AuBa2P [Fm-3m], -1.5% (111) biaxial strain by DFT-PBEsol -> volume per atom 28.4 A^3/atom
NbLaCa2O6 [R3], at a pressure of 16 GPa by DFT-PBEsol -> volume per atom 12.6 A^3/atom